Calculated properties

ZnGeO3 ilmenite(0001) slab, against: InP / band alignment (HSE06, as a correction to r2SCAN+rVV10) / E_CBM − E_CBM(InP) for the most stable facet in HSE06 1.07 eV / HSE06 valence band offset (hole barrier) from InP at the most stable surface 1.94 eV / minimum band offset relative to InP (HSE06) 1.07 eV
α-GaO(OH) (Pnma), (010) surface, against: InP / band alignment (HSE06, as a correction to r2SCAN+rVV10) / E_CBM − E_CBM(InP) for the most stable facet in HSE06 0.73 eV / HSE06 valence band offset (hole barrier) from InP at the most stable surface 3.08 eV / minimum band offset relative to InP (HSE06) 0.73 eV
LiBaTeI(0001) slab (P-3m1), against: InP / band alignment (HSE06, as a correction to r2SCAN+rVV10) / E_CBM − E_CBM(InP) for the most stable facet in HSE06 0.86 eV / HSE06 valence band offset (hole barrier) from InP at the most stable surface 1.09 eV / minimum band offset relative to InP (HSE06) 0.86 eV
Li5AlTe4(110) slab (Pmmn), against: InP / band alignment (HSE06, as a correction to r2SCAN+rVV10) / E_CBM − E_CBM(InP) for the most stable facet in HSE06 0.81 eV / HSE06 valence band offset (hole barrier) from InP at the most stable surface 0.84 eV / minimum band offset relative to InP (HSE06) 0.81 eV
Ga(NH2)F2(011) slab (P2_12_12_1), against: InP / band alignment (HSE06, as a correction to r2SCAN+rVV10) (remark: about 0.4 eV more on a face of like energy) / E_CBM − E_CBM(InP) for the most stable facet in HSE06 -0.01 eV / minimum band offset relative to InP (HSE06) -0.01 eV